Simulation summary

Compound  Space group  Case  observed  Theory  Remark  Formation energy from the elements [eV per atom]
B1 USb  -  -  formation enthalpy -138.5 kJ/mol (298.15 K, direct reaction calorimetry)  PET-OMat-S (machine-learned potential)  -  -0.17
chalcopyrite AgAlSe₂  -  -  -  GGA-PBEsol  -  -0.57
hafnium tin sulfide HfSn₂S₆  -  atomically thin sheet  -  PET-OMAD-S (machine-learned potential)  -  -0.79
AlAsO4  C2  -  AlAsO4 (P3121): formation enthalpy -1431.1 kJ/mol (298.15 K)  r²SCAN  -  -2.02
Sc-Ag-Ga-Sn compound Sc₆Ag₂Ga₃Sn  I4mm, no. 107  -  -  r2SCAN-L  doubtful: it includes the strain energy of another functional's geometry  -0.45
thallium copper selenide TlCuSe  P6₃/mmc, no. 194  -  TlCuSe (P4/nmm): formation enthalpy -80.5 kJ/mol (298 K, EMF)  LDA  -  -0.19
Ga₅As₂Bi₃  I4̄m2, no. 119  -  -  GGA-PBEsol  -  -0.04
Co-Pd-Fe compound Co₄Pd₃Fe₂  C2/m, no. 12  -  -  PET-OMat-S (machine-learned potential)  -  0.03